Simulation summary

* Mg2Hf [P-3m1]: r²SCAN bulk modulus B 59 GPa
* Zr2Zn3 [I4/mmm]: r²SCAN bulk modulus B 105 GPa
* CsTa9W4GaBi4 [Pmmm]: r²SCAN bulk modulus B 69 GPa
* CoCu3Al4 [P4/mmm]: r²SCAN bulk modulus B 147 GPa
* Ti4TaN4 [I4/m]: r²SCAN bulk modulus B 270 GPa
* double perovskite Ba2CaTeO6: r²SCAN bulk modulus B 118 GPa
* Cu3In2AlTe6 [I-42d]: r2SCAN+rVV10 bulk modulus B 54 GPa
* ScGaTe3 [Cmc21]: r²SCAN bulk modulus B 20 GPa
* ZnNb35O36 [Pmmm]: r²SCAN bulk modulus B 252 GPa
* TlSrPb3V3O12 [P-1]: r²SCAN bulk modulus B 33 GPa
* EuYPd6 [P4/mmm]: r²SCAN bulk modulus B 124 GPa
* K33OF31 [R3m]: r2SCAN+rVV10 bulk modulus B 36 GPa